Crystal & Space group & System & Functional & Remark & Result \\
\hline
cubic Si & #227 & [111] tensile test under a steady hydrostatic tensile preload of 2 GPa, otherwise free to deform, stress and strain zeroed after preloading & r²SCAN & - & ΔV/V$_{0}$ at 15% tensile strain 12.3 %; ΔV/V$_{0}$ at 17.5% tensile strain 14.6 %; ΔV/V$_{0}$ at 20% tensile strain 16.9 % \\
AlN & #186 & ordered alloy formed by replacing 1 out of every 8 N atoms with S, B4 parent lattice, cell formula Al$_{8}$N$_{7}$S, cell symmetry P3m1, total charge 0, tensile axis [0001], uniaxial stress conditions & r²SCAN & run without spin, though a magnetic state lies lower at the highest stress & ΔV/V$_{0}$ at 1% tensile strain 0.6 %; ΔV/V$_{0}$ at 2.5% tensile strain 1.6 %; ΔV/V$_{0}$ at 5% tensile strain 3.3 %; ΔV/V$_{0}$ at 7.5% tensile strain 5.1 %; ΔV/V$_{0}$ at 10% tensile strain 7.2 %; ΔV/V$_{0}$ at 11.8% tensile strain 8.7 % \\